DFT results

crystal & space group & method & bulk modulus B_0 [GPa] \\
\hline
BaSr2Cd6N6 & P-31m & PET-MAD-S 1.6 (machine-learned potential) & 93 \\
NbFeNiGa & I4̄m2 & PET-OMat-S (machine-learned potential) & 187 \\
Hf6In2N & Fm-3m & r2SCAN & 137 \\
In2SnO5 & Cmcm & MACE-MPA-0+D3(BJ) (machine-learned potential) & 142 \\
LaAg₅F₈ & I4̄m2 & PET-MAD-S 1.6 (machine-learned potential) & 69 \\
Ag₂AlGaS₄ & I4̄ & LDA & 80 \\
In₂AsSb & I4̄2d & PET-OMAD-S (machine-learned potential) & 47 \\
HfZrTiNi4As3P & Pm & SevenNet-0 (machine-learned potential) & 133 \\
Fe₂CoPt₃ & P4/mmm & EAM (force field) & 220 \\
AgIn₂BiTe₂ & I4̄m2 & r2SCAN & 39 \\
Tl₂HfCl₄Br₂ & C2/m & PET-OMat-S (machine-learned potential) & 6 \\
KRbLiHgF6 & F-43m & PBEsol & 44 \\
PtTeSe4 & P-1 & rVV10 & 37 \\
Na₂HOBr & P2₁/m & MACE-MPA-0+D3(BJ) (machine-learned potential) & 28 \\
Cu₂Ag₇ & P3̄1m & PBEsol & 126 \\
TaRhZn2 & Cmm2 & r2SCAN & 156 \\